Computed values

Calculations on an α-In2Se3-type monolayer of GaInS2Se (S-Ga-Se-In-S from the bottom) (the polar form is the one with its fourfold metal below, uniform polarization reversal at fixed lattice) with DFT (PBEsol) (remark: not checked against measurements) yield a switching barrier from the polar form of 323.10 meV per 5-atom cell and a back-switching barrier from the reversed form of 12.31 meV per 5-atom cell.
With DFT-LDA, we obtain for an α-In₂Se₃-type monolayer of GaInSSe₂ with Se-Ga-S-In-Se stacking from the bottom (the polar form is the one with its fourfold metal below, uniform polarization reversal at fixed lattice) (remark: not checked against measurements) a switching barrier from the polar form of 499.69 meV per 5-atom cell and a back-switching barrier from the reversed form of 13.00 meV per 5-atom cell.
Calculations on an α-In2Se3-type monolayer of Ga2S2Se (S-Ga-S-Ga-Se from the bottom) (the polar form is the one with its fourfold metal below, uniform polarization reversal at fixed lattice) with DFT (PBEsol) (remark: not checked against measurements) yield a switching barrier from the polar form of 120.54 meV per 5-atom cell and a back-switching barrier from the reversed form of 90.29 meV per 5-atom cell.